At the HSE06 ΔSCF on r²SCAN geometries level, an In atom (neighbours O at 2.07, 2.09, 2.18, 2.23 and 2.59 Å; H at 1.83 Å; nearest metal Ga at 3.11 Å; 1.83 Å from the defect) at interstitial H (charge -1; as H on metal; nearest metals In at 1.8 Å, Zn at 2.0 Å, In at 2.2 Å, In at 2.7 Å and Zn at 2.8 Å) in a-InGaZnO4 (remark: not checked against measurements; a learned potential made the glass; usually not the lowest form at this charge; without the cell's charged background, about 0.2 eV higher per unit of positive charge) shows a core-level In 3d binding-energy shift (relative to its element's mean in the defect-free film) of -0.53 eV.
According to HSE06 ΔSCF on r²SCAN geometries, an In atom (with a share of the trapped electrons; neighbours O at 2.13, 2.21, 2.24, 2.26 and 2.33 Å; nearest metal In at 2.81 Å; 2.71 Å from the defect) at interstitial H (charge -1; as a hydroxyl; nearest metals Ga at 2.3 Å, In at 2.4 Å, Zn at 2.7 Å, In at 2.7 Å and Zn at 2.8 Å) in In-Ga-Zn oxide (amorphous, 2:1:2 metal atomic ratio) (remark: not checked against measurements; a learned potential made the glass; it may ionize in a larger cell; metals trap two of the electrons, and in HSE06 such forms are almost never as stable as charge +1; without the cell's charged background, about 0.2 eV higher per unit of positive charge) has a core-level In 3d binding-energy shift (relative to its element's mean in the defect-free film) of -0.42 eV.
At the LAK ΔSCF on r²SCAN geometries level, an In atom (with a share of the trapped electrons; neighbours O at 2.11, 2.19, 2.22 and 2.24 Å; nearest metal In at 2.86 Å; 2.38 Å from the defect) at interstitial H (charge -1; as a hydroxyl; nearest metals Ga at 2.3 Å, In at 2.4 Å, In at 2.4 Å, Zn at 2.5 Å and Ga at 2.5 Å) in In-Ga-Zn oxide (amorphous, 2:2:1 metal atomic ratio) (remark: not checked against measurements; a learned potential made the glass; it may ionize in a larger cell; metals trap two of the electrons, and in HSE06 such forms are almost never as stable as charge +1; without the cell's charged background, about 0.2 eV higher per unit of positive charge) shows a core-level In 3d binding-energy shift (relative to its element's mean in the defect-free film) of -0.78 eV.
According to HSE06 ΔSCF on r²SCAN geometries, an Au substitutional on In in bixbyite indium oxide (charge 0, on the In site with 6 O at 2.13 to 2.23 Å, atom: In with 6 O at 2.05 to 2.25 Å, 3.9 Å from the defect) (remark: such values missed their lab check, which had only other elements) has a core-level In 3d binding-energy shift (relative to the same site in the perfect crystal) of -0.21 eV and a core-level In 3d binding-energy shift (relative to the mean over In's sites in the perfect crystal) of -0.19 eV.
According to HSE06 ΔSCF on r²SCAN geometries, an In atom (neighbours O at 2.12, 2.13, 2.14, 2.17, 2.28 and 2.32 Å; nearest metal In at 3.05 Å; 2.68 Å from the defect) at interstitial H (charge +1; as a hydroxyl; nearest metals In at 2.6 Å, Zn at 2.7 Å, In at 2.7 Å, Ga at 2.7 Å and In at 2.8 Å) in amorphous In-Ga-Zn oxide (In:Ga:Zn = 3:1:1) (remark: not checked against measurements; a learned potential made the glass; without the cell's charged background, about 0.2 eV higher per unit of positive charge) has a core-level In 3d binding-energy shift (relative to its element's mean in the defect-free film) of 0.27 eV.
According to HSE06 ΔSCF on r²SCAN geometries, an In atom (with a share of the trapped electrons; neighbours O at 2.15, 2.15 and 2.15 Å; nearest metal Ga at 2.67 Å; 2.5 Å from the defect) at interstitial H (charge -1; as a hydroxyl; nearest metals Ga at 2.4 Å, In at 2.5 Å, Ga at 3.0 Å, In at 3.3 Å and Ga at 3.3 Å) in In-Ga-Zn oxide (amorphous, 1:2:1 metal atomic ratio) (remark: not checked against measurements; a learned potential made the glass; metals trap two of the electrons, and in HSE06 such forms are almost never as stable as charge +1; includes a lasting rearrangement of the glass; without the cell's charged background, about 0.2 eV higher per unit of positive charge) has a core-level In 3d binding-energy shift (relative to its element's mean in the defect-free film) of -0.08 eV.
At the LAK ΔSCF on r²SCAN geometries level, an In atom (neighbours O at 2.06, 2.14, 2.19, 2.28, 2.30 and 2.42 Å; nearest metal Zn at 3.03 Å) in In-Ga-Zn oxide (amorphous, 2:1:1 metal atomic ratio) (defect-free, quenched sample 4) (remark: not checked against measurements; a learned potential made the glass) shows a core-level In 3d binding-energy shift (relative to its element's mean in the defect-free film) of 0.19 eV.
According to LAK ΔSCF on r²SCAN geometries, an In atom (with a share of the trapped electrons; neighbours O at 2.20, 2.30 and 2.45 Å; nearest metal Ga at 3.03 Å; 2.65 Å from the defect) at interstitial H (charge -1; as a hydroxyl; nearest metals Zn at 2.4 Å, In at 2.7 Å, In at 2.8 Å, Ga at 2.8 Å and Ga at 3.0 Å) in In-Ga-Zn oxide (amorphous, 1:3:2 metal atomic ratio) (remark: not checked against measurements; a learned potential made the glass; it may ionize in a larger cell; metals trap two of the electrons, and in HSE06 such forms are almost never as stable as charge +1; without the cell's charged background, about 0.2 eV higher per unit of positive charge) has a core-level In 3d binding-energy shift (relative to its element's mean in the defect-free film) of -0.64 eV.
According to HSE06 ΔSCF on r²SCAN geometries, an In atom (neighbours O at 2.04, 2.08, 2.17, 2.17 and 2.27 Å; nearest metal Zn at 3.06 Å) in In-Ga-Zn oxide (amorphous, 5:1:6 metal atomic ratio) (defect-free, quenched sample 1) (remark: not checked against measurements; a learned potential made the glass) has a core-level In 3d binding-energy shift (relative to its element's mean in the defect-free film) of -0.02 eV.
At the LAK ΔSCF on r²SCAN geometries level, an In atom (with a share of the trapped electrons; neighbours O at 2.12, 2.23 and 2.30 Å; nearest metal In at 2.99 Å; 3.58 Å from the defect) at an O vacancy holding one H (charge -1; as H on metal; the missing O was bonded to 1 In, 1 Ga and 2 Zn; nearest metals Ga at 1.7 Å, Zn at 2.1 Å, In at 2.5 Å, Zn at 2.9 Å and Zn at 3.5 Å) in In-Ga-Zn oxide (amorphous, 4:2:3 metal atomic ratio) (remark: not checked against measurements; a learned potential made the glass; it may ionize in a larger cell; metals trap two of the electrons, and in HSE06 such forms are almost never as stable as charge +1; without the cell's charged background, about 0.2 eV higher per unit of positive charge) shows a core-level In 3d binding-energy shift (relative to its element's mean in the defect-free film) of -0.23 eV.